Relaxed structures from a DFT study of a neutral Bi atom on Ge's site in Cl-covered Ge(110)

They can include metastable forms and reference structures, such as a clean host or a free molecule. Learned potentials proposed many of the starting structures, and made any amorphous part.

A slab (BiCl12Ge107H12, net moment 1 μB), relaxed in r2SCAN+rVV10 with the first 24 atoms held:
132
Lattice="12.0007 0 0 0 11.3144 0 0 0 32.5" pbc="T T F"
H 0 0.889 6
H 4 0.889 6
H 8.001 0.889 6
H 2 3.354 6
H 6 3.354 6
H 10.001 3.354 6
H 0 6.546 6
H 4 6.546 6
H 8.001 6.546 6
H 2 9.011 6
H 6 9.011 6
H 10.001 9.011 6
Ge 0 0 7.257
Ge 4 0 7.257
Ge 8.001 0 7.257
Ge 2 4.243 7.257
Ge 6 4.243 7.257
Ge 10.001 4.243 7.257
Ge 0 5.657 7.257
Ge 4 5.657 7.257
Ge 8.001 5.657 7.257
Ge 2 9.9 7.257
Ge 6 9.9 7.257
Ge 10.001 9.9 7.257
Ge 0 1.415 9.24
Ge 4 1.415 9.24
Ge 8.001 1.415 9.24
Ge 2 2.826 9.235
Ge 6.001 2.826 9.235
Ge 10.001 2.827 9.235
Ge 0 7.072 9.24
Ge 4 7.074 9.236
Ge 8.001 7.072 9.24
Ge 2 8.485 9.236
Ge 6.001 8.485 9.236
Ge 10.001 8.484 9.235
Ge -0.001 0.002 11.238
Ge 4 0.002 11.238
Ge 8.001 0.002 11.238
Ge 2 4.242 11.226
Ge 6.001 4.241 11.226
Ge 10.001 4.242 11.226
Ge 0 5.657 11.236
Ge 4 5.655 11.226
Ge 8 5.657 11.236
Ge 1.999 9.902 11.226
Ge 6.001 9.902 11.226
Ge 10.001 9.9 11.226
Ge -0.001 1.415 13.242
Ge 4 1.414 13.242
Ge 8.001 1.415 13.242
Ge 1.999 2.83 13.223
Ge 6.001 2.829 13.223
Ge 10.001 2.831 13.223
Ge 0 7.07 13.238
Ge 4 7.073 13.222
Ge 8 7.07 13.238
Ge 1.999 8.486 13.22
Ge 6.001 8.486 13.22
Ge 10.001 8.484 13.218
Ge 1.998 4.246 15.216
Ge 6.002 4.246 15.216
Ge 10.001 4.246 15.216
Ge 4 5.657 15.22
Ge 8.002 5.663 15.247
Ge 11.999 5.663 15.247
Ge 1.997 9.901 15.214
Ge 6.003 9.901 15.214
Ge 10.001 9.897 15.211
Ge 4 11.311 15.246
Ge 8.003 11.313 15.248
Ge 11.998 11.313 15.248
Ge 1.995 2.818 17.2
Ge 6.005 2.818 17.2
Ge 10.001 2.829 17.205
Ge 4 7.085 17.214
Ge 1.994 8.487 17.208
Ge 6.007 8.487 17.208
Ge 10 8.501 17.212
Ge 4 1.412 17.253
Ge 8.005 1.412 17.258
Ge 11.997 1.412 17.258
Ge 8.008 7.072 17.261
Ge 11.993 7.072 17.261
Ge 1.992 4.236 19.18
Ge 6.009 4.235 19.18
Ge 10 4.229 19.199
Ge 4 5.62 19.187
Ge 1.991 9.92 19.185
Ge 6.009 9.92 19.185
Ge 10.001 9.932 19.194
Ge 0.005 0.028 19.297
Ge 4 -0.001 19.27
Ge 7.995 0.028 19.297
Ge 8.005 5.647 19.269
Ge 11.996 5.647 19.269
Ge 4 7.069 21.141
Ge 2.002 8.445 21.122
Ge 5.998 8.446 21.122
Ge 10 8.454 21.116
Ge 10.001 2.792 21.167
Ge 2.035 2.862 21.185
Ge 5.966 2.862 21.185
Ge 0.033 1.45 21.334
Ge 4 1.435 21.276
Ge 7.967 1.449 21.334
Ge 8.006 7.068 21.282
Ge 11.995 7.068 21.283
Ge 10 9.882 23.049
Ge 10 4.237 23.091
Ge 2.021 9.874 23.076
Ge 5.98 9.875 23.076
Ge 2.071 4.289 23.154
Ge 5.929 4.289 23.154
Ge 0.013 5.542 23.227
Ge 7.987 5.542 23.227
Ge 4 11.243 23.231
Ge 0.005 11.203 23.268
Ge 7.995 11.203 23.268
Bi 4 6.056 23.942
Cl 1.802 2.856 24.739
Cl 6.198 2.856 24.739
Cl 10 2.945 24.805
Cl 10.001 8.584 24.757
Cl 2.099 8.633 24.857
Cl 5.901 8.634 24.857
Cl 4 0.481 25.308
Cl 0.041 6.11 25.312
Cl 7.959 6.111 25.311
Cl 8.042 0.325 25.377
Cl 11.959 0.325 25.377
Cl 4 5.521 26.378

A slab (BiCl12Ge107H12, net moment 1 μB), relaxed in r2SCAN+rVV10 with the first 24 atoms held:
132
Lattice="12.0007 0 0 0 11.3144 0 0 0 32.5" pbc="T T F"
H 0 0.889 6
H 4 0.889 6
H 8.001 0.889 6
H 2 3.354 6
H 6 3.354 6
H 10.001 3.354 6
H 0 6.546 6
H 4 6.546 6
H 8.001 6.546 6
H 2 9.011 6
H 6 9.011 6
H 10.001 9.011 6
Ge 0 0 7.257
Ge 4 0 7.257
Ge 8.001 0 7.257
Ge 2 4.243 7.257
Ge 6 4.243 7.257
Ge 10.001 4.243 7.257
Ge 0 5.657 7.257
Ge 4 5.657 7.257
Ge 8.001 5.657 7.257
Ge 2 9.9 7.257
Ge 6 9.9 7.257
Ge 10.001 9.9 7.257
Ge -0.001 1.414 9.241
Ge 4 1.415 9.24
Ge 8.001 1.414 9.241
Ge 1.999 2.825 9.235
Ge 6.001 2.825 9.235
Ge 10.001 2.827 9.236
Ge 0 7.072 9.241
Ge 4 7.074 9.232
Ge 8 7.072 9.241
Ge 1.999 8.485 9.235
Ge 6.001 8.485 9.235
Ge 10.001 8.484 9.235
Ge 4 0.002 11.238
Ge 8.002 0.002 11.239
Ge 11.999 0.002 11.239
Ge 2 4.24 11.227
Ge 6 4.24 11.227
Ge 10.001 4.242 11.227
Ge 0.001 5.655 11.237
Ge 4 5.654 11.219
Ge 8 5.655 11.237
Ge 1.999 9.903 11.225
Ge 6.001 9.903 11.225
Ge 10.001 9.899 11.226
Ge 4 1.415 13.243
Ge 8.003 1.415 13.244
Ge 11.998 1.415 13.244
Ge 1.998 2.83 13.227
Ge 6.003 2.829 13.227
Ge 10.001 2.832 13.224
Ge 0.001 7.068 13.24
Ge 4 7.071 13.209
Ge 7.999 7.068 13.24
Ge 1.999 8.485 13.216
Ge 6.001 8.485 13.216
Ge 10.001 8.479 13.215
Ge 1.997 4.245 15.223
Ge 6.004 4.245 15.223
Ge 10.001 4.246 15.22
Ge 4 5.657 15.204
Ge 1.995 9.901 15.209
Ge 6.006 9.901 15.209
Ge 10.001 9.889 15.208
Ge 4 11.309 15.245
Ge 8.008 11.31 15.248
Ge 11.993 11.31 15.248
Ge 8.003 5.663 15.253
Ge 11.998 5.663 15.253
Ge 1.987 2.807 17.203
Ge 6.013 2.807 17.203
Ge 10.001 2.831 17.211
Ge 4 7.093 17.181
Ge 1.988 8.487 17.197
Ge 6.012 8.487 17.197
Ge 10.001 8.501 17.215
Ge 4 1.412 17.252
Ge 8.012 1.405 17.262
Ge 11.989 1.405 17.262
Ge 8.009 7.068 17.272
Ge 11.992 7.068 17.272
Ge 4 5.596 19.095
Ge 1.992 4.22 19.187
Ge 6.009 4.219 19.187
Ge 10.001 4.228 19.21
Ge 1.994 9.928 19.167
Ge 6.006 9.928 19.167
Ge 10.001 9.935 19.195
Ge 0.007 0.034 19.313
Ge 4 0.01 19.273
Ge 7.994 0.034 19.313
Ge 0.001 5.644 19.286
Ge 7.999 5.644 19.286
Ge 1.928 8.512 21.126
Ge 6.072 8.512 21.126
Ge 10.001 8.451 21.109
Ge 10.001 2.795 21.183
Ge 2.04 2.875 21.223
Ge 5.96 2.875 21.223
Ge 4 1.435 21.289
Ge 8.017 7.07 21.304
Ge 11.984 7.07 21.304
Ge 0.036 1.45 21.369
Ge 7.965 1.45 21.369
Bi 4 6.836 21.507
Ge 10.001 9.871 23.042
Ge 10.001 4.249 23.106
Ge 2.01 9.882 23.109
Ge 5.99 9.882 23.109
Ge 4 11.237 23.236
Ge 2.062 4.25 23.254
Ge 5.938 4.25 23.254
Ge 0.027 5.566 23.279
Ge 7.974 5.566 23.279
Ge 8.007 11.199 23.323
Ge 11.994 11.199 23.323
Ge 4 5.508 24.164
Cl 10.001 8.514 24.706
Cl 1.604 2.762 24.751
Cl 6.396 2.762 24.751
Cl 10.001 2.914 24.791
Cl 2.16 8.501 24.767
Cl 5.841 8.501 24.767
Cl 4 0.54 25.298
Cl 0.013 6.086 25.378
Cl 7.987 6.085 25.378
Cl 8.113 0.239 25.451
Cl 11.888 0.239 25.451
Cl 4 5.27 26.315

A slab (BiCl12Ge107H12, net moment 1 μB), relaxed in r2SCAN+rVV10 with the first 24 atoms held:
132
Lattice="12.0007 0 0 0 11.3144 0 0 0 32.5" pbc="T T F"
H 0 0.889 6
H 4 0.889 6
H 8.001 0.889 6
H 2 3.354 6
H 6 3.354 6
H 10.001 3.354 6
H 0 6.546 6
H 4 6.546 6
H 8.001 6.546 6
H 2 9.011 6
H 6 9.011 6
H 10.001 9.011 6
Ge 0 0 7.257
Ge 4 0 7.257
Ge 8.001 0 7.257
Ge 2 4.243 7.257
Ge 6 4.243 7.257
Ge 10.001 4.243 7.257
Ge 0 5.657 7.257
Ge 4 5.657 7.257
Ge 8.001 5.657 7.257
Ge 2 9.9 7.257
Ge 6 9.9 7.257
Ge 10.001 9.9 7.257
Ge 4 1.412 9.243
Ge 8.002 1.413 9.241
Ge 11.999 1.413 9.241
Ge 1.999 2.823 9.235
Ge 6.001 2.823 9.235
Ge 10.001 2.828 9.237
Ge 0.002 7.074 9.241
Ge 4 7.077 9.227
Ge 7.999 7.074 9.241
Ge 2 8.488 9.237
Ge 6.001 8.488 9.237
Ge 10.001 8.485 9.237
Ge 4 0.001 11.247
Ge 8.003 0.002 11.241
Ge 11.998 0.002 11.241
Ge 2.001 4.238 11.226
Ge 5.999 4.238 11.226
Ge 10.001 4.251 11.225
Ge 0.005 5.657 11.238
Ge 4 5.654 11.208
Ge 7.996 5.657 11.238
Ge 1.998 9.9 11.234
Ge 6.003 9.9 11.234
Ge 10.001 9.897 11.233
Ge 8.011 1.422 13.242
Ge 11.99 1.422 13.242
Ge 1.997 2.829 13.229
Ge 6.003 2.829 13.229
Ge 10.001 2.846 13.222
Ge 0.002 7.062 13.247
Ge 4 7.066 13.202
Ge 7.998 7.062 13.247
Ge 2 8.483 13.23
Ge 6.001 8.483 13.23
Ge 10.001 8.471 13.223
Ge 4 1.416 13.254
Ge 8.025 0.002 15.242
Ge 11.976 0.002 15.242
Ge 1.992 4.243 15.229
Ge 6.008 4.243 15.229
Ge 10.001 4.234 15.239
Ge 4 5.651 15.193
Ge 1.981 9.922 15.212
Ge 6.019 9.922 15.211
Ge 10.001 9.874 15.22
Ge 4 -0.001 15.262
Ge 8.006 5.659 15.265
Ge 11.995 5.659 15.265
Ge 4 7.188 17.08
Ge 1.98 2.786 17.197
Ge 6.02 2.786 17.197
Ge 10.001 2.82 17.239
Ge 1.971 8.526 17.206
Ge 6.029 8.526 17.206
Ge 10.001 8.487 17.237
Ge 4 1.398 17.287
Ge 8.017 1.376 17.28
Ge 11.984 1.376 17.28
Ge 0.001 7.066 17.284
Ge 8 7.066 17.284
Ge 1.836 4.105 19.224
Ge 6.164 4.105 19.224
Ge 10.001 4.237 19.229
Ge 2.012 9.895 19.234
Ge 5.989 9.895 19.234
Ge 10.001 9.902 19.231
Ge 4 0.002 19.321
Ge 8.027 5.665 19.321
Ge 11.975 5.665 19.321
Ge 0.005 11.309 19.338
Ge 7.996 11.308 19.338
Bi 4 5.708 19.382
Ge 1.984 2.784 21.237
Ge 6.016 2.784 21.237
Ge 10.001 2.795 21.192
Ge 1.98 8.512 21.242
Ge 6.02 8.512 21.241
Ge 10.001 8.47 21.193
Ge 4 1.419 21.347
Ge 8.011 1.393 21.396
Ge 11.99 1.393 21.396
Ge 0.004 7.084 21.355
Ge 7.997 7.085 21.355
Ge 4 7.221 21.687
Ge 10.001 4.24 23.122
Ge 2.01 4.266 23.15
Ge 5.991 4.266 23.15
Ge 1.979 9.938 23.182
Ge 6.021 9.938 23.182
Ge 10.001 9.867 23.164
Ge 8.004 5.575 23.316
Ge 11.998 5.575 23.316
Ge 4 11.245 23.33
Ge 8.033 11.234 23.401
Ge 11.968 11.234 23.401
Ge 4 5.601 23.536
Cl 1.925 2.901 24.81
Cl 6.076 2.901 24.811
Cl 10 2.945 24.834
Cl 2.064 8.574 24.845
Cl 5.936 8.574 24.845
Cl 10.001 8.543 24.852
Cl 4 0.447 25.424
Cl 0.017 6.061 25.415
Cl 7.983 6.062 25.415
Cl 8.064 0.391 25.505
Cl 11.937 0.392 25.505
Cl 4 5.946 25.665

A slab (BiCl12Ge107H12, net moment 1 μB), relaxed in r2SCAN+rVV10 with the first 24 atoms held:
132
Lattice="12.0007 0 0 0 11.3144 0 0 0 32.5" pbc="T T F"
H 0 0.889 6
H 4 0.889 6
H 8.001 0.889 6
H 2 3.354 6
H 6 3.354 6
H 10.001 3.354 6
H 0 6.546 6
H 4 6.546 6
H 8.001 6.546 6
H 2 9.011 6
H 6 9.011 6
H 10.001 9.011 6
Ge 0 0 7.257
Ge 4 0 7.257
Ge 8.001 0 7.257
Ge 2 4.243 7.257
Ge 6 4.243 7.257
Ge 10.001 4.243 7.257
Ge 0 5.657 7.257
Ge 4 5.657 7.257
Ge 8.001 5.657 7.257
Ge 2 9.9 7.257
Ge 6 9.9 7.257
Ge 10.001 9.9 7.257
Ge 4 1.414 9.245
Ge 8.002 1.412 9.243
Ge 11.999 1.412 9.243
Ge 1.998 2.827 9.239
Ge 6.002 2.827 9.239
Ge 10.001 2.829 9.239
Ge 0.003 7.073 9.239
Ge 4 7.079 9.222
Ge 7.997 7.073 9.24
Ge 1.999 8.488 9.236
Ge 6.001 8.488 9.236
Ge 10.001 8.478 9.232
Ge 4 -0.001 11.247
Ge 1.999 4.244 11.233
Ge 6.001 4.244 11.233
Ge 10.001 4.257 11.224
Ge 0.003 5.665 11.24
Ge 4 5.66 11.204
Ge 7.998 5.665 11.24
Ge 1.997 9.9 11.234
Ge 6.003 9.9 11.234
Ge 10 9.883 11.227
Ge 8.011 11.307 11.238
Ge 11.99 11.307 11.237
Ge 8.027 1.416 13.231
Ge 11.974 1.416 13.231
Ge 1.982 2.809 13.217
Ge 6.018 2.809 13.217
Ge 10 2.859 13.222
Ge 4 7.075 13.191
Ge 1.992 8.484 13.233
Ge 6.009 8.484 13.233
Ge 10 8.493 13.243
Ge 4 1.416 13.251
Ge 8.006 7.067 13.255
Ge 11.995 7.068 13.255
Ge 4 5.534 15.073
Ge 1.97 4.199 15.218
Ge 6.03 4.2 15.218
Ge 10 4.242 15.244
Ge 1.977 9.944 15.201
Ge 6.023 9.944 15.201
Ge 10 9.902 15.247
Ge 4 0.014 15.27
Ge 8.02 0.036 15.259
Ge 11.981 0.035 15.259
Ge 0.001 5.662 15.27
Ge 7.998 5.662 15.27
Ge 10 2.831 17.246
Ge 10 8.49 17.247
Ge 1.821 8.636 17.234
Ge 6.179 8.637 17.233
Ge 0 1.413 17.308
Ge 4 1.407 17.298
Ge 8 1.413 17.308
Ge 2.007 2.829 17.252
Ge 5.993 2.829 17.252
Bi 4 7.043 17.34
Ge 8.028 7.058 17.302
Ge 11.973 7.059 17.302
Ge 10 4.238 19.24
Ge 10 9.905 19.24
Ge 4 0.008 19.327
Ge 1.971 4.196 19.282
Ge 6.028 4.196 19.283
Ge 0.002 5.652 19.338
Ge 7.998 5.652 19.338
Ge 1.979 9.937 19.268
Ge 6.021 9.938 19.268
Ge 8.018 0.027 19.361
Ge 11.983 0.027 19.361
Ge 4 5.503 19.612
Ge 1.98 2.786 21.248
Ge 6.019 2.786 21.248
Ge 10 2.828 21.225
Ge 1.993 8.449 21.196
Ge 6.006 8.449 21.196
Ge 10 8.461 21.196
Ge 4 1.425 21.355
Ge 8.025 1.417 21.405
Ge 11.976 1.417 21.405
Ge 8.006 7.069 21.362
Ge 11.995 7.069 21.362
Ge 4 7.084 21.486
Ge 1.998 9.891 23.129
Ge 6.003 9.892 23.128
Ge 2.014 4.248 23.173
Ge 5.987 4.248 23.173
Ge 10 4.257 23.159
Ge 10.001 9.864 23.155
Ge 0.007 5.574 23.343
Ge 7.993 5.574 23.342
Ge 4 11.221 23.304
Ge 8.013 11.206 23.353
Ge 11.988 11.206 23.353
Ge 4 5.599 23.467
Cl 10 2.929 24.847
Cl 2.055 8.561 24.816
Cl 5.945 8.56 24.815
Cl 1.958 2.936 24.873
Cl 6.043 2.937 24.873
Cl 10.001 8.563 24.861
Cl 4.001 0.416 25.396
Cl 0.018 6.066 25.442
Cl 7.982 6.067 25.441
Cl 8.007 0.379 25.451
Cl 11.993 0.38 25.451
Cl 4 6.003 25.586

A slab (BiCl12Ge107H12, net moment 1 μB), relaxed in r2SCAN+rVV10 with the first 24 atoms held:
132
Lattice="12.0007 0 0 0 11.3144 0 0 0 32.5" pbc="T T F"
H 0 0.889 6
H 4 0.889 6
H 8.001 0.889 6
H 2 3.354 6
H 6 3.354 6
H 10.001 3.354 6
H 0 6.546 6
H 4 6.546 6
H 8.001 6.546 6
H 2 9.011 6
H 6 9.011 6
H 10.001 9.011 6
Ge 0 0 7.257
Ge 4 0 7.257
Ge 8.001 0 7.257
Ge 2 4.243 7.257
Ge 6 4.243 7.257
Ge 10.001 4.243 7.257
Ge 0 5.657 7.257
Ge 4 5.657 7.257
Ge 8.001 5.657 7.257
Ge 2 9.9 7.257
Ge 6 9.9 7.257
Ge 10.001 9.9 7.257
Ge 4 1.416 9.246
Ge 8.022 1.419 9.233
Ge 11.979 1.419 9.233
Ge 1.984 2.809 9.227
Ge 6.016 2.809 9.227
Ge 10.001 2.849 9.239
Ge 4 7.082 9.215
Ge 8.007 7.068 9.248
Ge 11.994 7.068 9.248
Ge 1.99 8.485 9.245
Ge 6.011 8.485 9.245
Ge 10.001 8.493 9.248
Ge 4 5.529 11.082
Ge 8.023 0.034 11.246
Ge 11.979 0.034 11.246
Ge 1.969 4.199 11.227
Ge 6.032 4.199 11.227
Ge 1.976 9.945 11.214
Ge 6.025 9.945 11.214
Ge 4 0.015 11.258
Ge 10.001 4.242 11.253
Ge 0.001 5.663 11.256
Ge 7.999 5.663 11.256
Ge 10.001 9.899 11.254
Ge 4 1.408 13.279
Ge 8.005 1.412 13.283
Ge 11.996 1.412 13.283
Ge 2.002 2.826 13.262
Ge 5.998 2.826 13.262
Ge 10.001 2.838 13.262
Bi 4.001 7.069 13.31
Ge 8.03 7.059 13.28
Ge 11.971 7.059 13.28
Ge 10.001 8.491 13.263
Ge 1.807 8.649 13.258
Ge 6.194 8.649 13.257
Ge 4 0.012 15.302
Ge 8.023 0.032 15.325
Ge 11.979 0.032 15.325
Ge 1.965 4.19 15.302
Ge 6.035 4.19 15.302
Ge 10.001 4.241 15.27
Ge 0.002 5.66 15.308
Ge 7.999 5.66 15.308
Ge 1.976 9.941 15.305
Ge 6.025 9.942 15.304
Ge 10.001 9.899 15.269
Ge 4 5.503 15.536
Ge 4 1.41 17.329
Ge 1.98 2.8 17.3
Ge 6.021 2.8 17.3
Ge 10.001 2.853 17.287
Ge 8.006 7.064 17.328
Ge 11.995 7.064 17.328
Ge 1.992 8.477 17.27
Ge 6.008 8.477 17.27
Ge 10.001 8.488 17.269
Ge 8.029 1.409 17.359
Ge 11.973 1.409 17.359
Ge 4 7.07 17.403
Ge 2.001 4.246 19.267
Ge 6 4.246 19.267
Ge 10.001 4.258 19.27
Ge 1.999 9.896 19.26
Ge 6.002 9.895 19.259
Ge 10.001 9.879 19.276
Ge 4 11.304 19.344
Ge 0.004 5.658 19.356
Ge 4 5.655 19.412
Ge 7.997 5.658 19.356
Ge 8.01 11.296 19.365
Ge 11.991 11.296 19.365
Ge 2 2.806 21.224
Ge 6 2.806 21.225
Ge 10 2.801 21.216
Ge 10 8.45 21.234
Ge 2.001 8.465 21.225
Ge 5.999 8.465 21.225
Ge 0.001 1.419 21.377
Ge 4 1.422 21.36
Ge 7.999 1.419 21.377
Ge 0.005 7.078 21.376
Ge 4 7.083 21.424
Ge 7.995 7.078 21.376
Ge 10.001 4.239 23.149
Ge 2.007 4.24 23.165
Ge 5.994 4.24 23.165
Ge 2 9.907 23.154
Ge 6.001 9.907 23.153
Ge 10.001 9.899 23.161
Ge 0.003 5.567 23.332
Ge 7.998 5.567 23.332
Ge 4 11.237 23.328
Ge 8.003 11.234 23.347
Ge 11.998 11.234 23.347
Ge 4 5.582 23.385
Cl 1.983 2.956 24.883
Cl 6.018 2.957 24.883
Cl 10 2.956 24.869
Cl 2.022 8.61 24.864
Cl 5.978 8.609 24.863
Cl 10.001 8.631 24.891
Cl 4.001 0.43 25.421
Cl 8.004 0.415 25.442
Cl 11.996 0.415 25.442
Cl 8.004 6.084 25.421
Cl 11.998 6.084 25.421
Cl 4 6.054 25.486

A slab (BiCl11Ge107H12), relaxed in r2SCAN+rVV10 with the first 24 atoms held:
131
Lattice="12.0007 0 0 0 11.3144 0 0 0 32.5" pbc="T T F"
H 0 0.889 6
H 4 0.889 6
H 8.001 0.889 6
H 2 3.354 6
H 6 3.354 6
H 10.001 3.354 6
H 0 6.546 6
H 4 6.546 6
H 8.001 6.546 6
H 2 9.011 6
H 6 9.011 6
H 10.001 9.011 6
Ge 0 0 7.257
Ge 4 0 7.257
Ge 8.001 0 7.257
Ge 2 4.243 7.257
Ge 6 4.243 7.257
Ge 10.001 4.243 7.257
Ge 0 5.657 7.257
Ge 4 5.657 7.257
Ge 8.001 5.657 7.257
Ge 2 9.9 7.257
Ge 6 9.9 7.257
Ge 10.001 9.9 7.257
Ge 0 1.415 9.24
Ge 4 1.415 9.239
Ge 8.001 1.415 9.24
Ge 2 2.826 9.235
Ge 6.001 2.826 9.235
Ge 10.001 2.827 9.235
Ge 0 7.072 9.24
Ge 4 7.072 9.238
Ge 8 7.072 9.24
Ge 2 8.484 9.235
Ge 6 8.484 9.235
Ge 10.001 8.484 9.236
Ge 0 0.001 11.237
Ge 4 0.001 11.236
Ge 8.001 0.001 11.237
Ge 2 4.242 11.226
Ge 6.001 4.242 11.226
Ge 10.001 4.242 11.226
Ge 0 5.657 11.235
Ge 4 5.657 11.233
Ge 8 5.657 11.235
Ge 2 9.901 11.225
Ge 6 9.901 11.225
Ge 10.001 9.901 11.227
Ge 0 1.414 13.24
Ge 4 1.415 13.24
Ge 8.001 1.414 13.24
Ge 1.999 2.83 13.223
Ge 6.001 2.83 13.223
Ge 10.001 2.829 13.222
Ge 0 7.071 13.237
Ge 4 7.071 13.233
Ge 8 7.071 13.237
Ge 2 8.486 13.218
Ge 6 8.486 13.218
Ge 10.001 8.485 13.22
Ge 1.999 4.246 15.216
Ge 6.001 4.246 15.217
Ge 10.001 4.246 15.214
Ge 4 5.66 15.238
Ge 8.002 5.661 15.244
Ge 11.999 5.661 15.244
Ge 1.999 9.899 15.212
Ge 6.001 9.899 15.212
Ge 10.001 9.899 15.214
Ge -0.001 11.313 15.245
Ge 4 11.313 15.243
Ge 8.002 11.313 15.244
Ge 1.997 2.824 17.203
Ge 6.003 2.824 17.203
Ge 10.001 2.828 17.202
Ge 4 7.073 17.244
Ge 1.997 8.484 17.202
Ge 6.003 8.484 17.202
Ge 10.001 8.495 17.213
Ge 4 1.413 17.251
Ge 8.003 1.414 17.252
Ge 11.999 1.414 17.252
Ge 8.005 7.071 17.255
Ge 11.996 7.071 17.255
Ge 1.997 4.24 19.185
Ge 6.003 4.24 19.185
Ge 10 4.235 19.191
Ge 4 5.639 19.237
Ge 1.993 9.911 19.18
Ge 6.007 9.911 19.179
Ge 10.001 9.922 19.196
Ge 0.005 0.015 19.278
Ge 7.996 0.015 19.278
Ge 8.003 5.649 19.265
Ge 11.998 5.649 19.265
Ge 4 11.309 19.262
Ge 2.009 8.444 21.112
Ge 5.991 8.444 21.112
Ge 10.001 8.462 21.137
Ge 2.024 2.841 21.173
Ge 5.976 2.842 21.173
Ge 10.001 2.793 21.153
Ge 4 7.05 21.234
Ge 0.025 1.44 21.302
Ge 4 1.428 21.269
Ge 7.976 1.441 21.302
Ge 8.004 7.075 21.275
Ge 11.998 7.075 21.275
Ge 10.001 4.237 23.078
Ge 2.076 4.306 23.1
Ge 5.927 4.306 23.1
Ge 2.014 9.882 23.053
Ge 5.987 9.882 23.053
Ge 10.001 9.898 23.074
Ge 0.011 5.545 23.214
Ge 7.991 5.546 23.215
Ge 0.01 11.22 23.245
Ge 4.001 11.236 23.222
Ge 7.991 11.22 23.244
Bi 4.001 6.071 23.794
Cl 1.989 3.006 24.825
Cl 6.013 3.006 24.824
Cl 10.001 2.984 24.821
Cl 2.069 8.654 24.845
Cl 5.932 8.654 24.844
Cl 10 8.658 24.825
Cl 0.025 0.429 25.333
Cl 7.976 0.429 25.332
Cl 4.001 0.453 25.307
Cl 0.033 6.12 25.3
Cl 7.968 6.12 25.3
